{"compound": "Cu2TiO5", "space_group": "P-1", "method": "r2SCAN meta-GGA", "volume per atom [Å^3/atom]": 11.2}
{"compound": "TaMn2Sr2Ba2SbO11F", "space_group": "No. 80", "method": "r2SCAN meta-GGA", "volume per atom [Å^3/atom]": 13.3}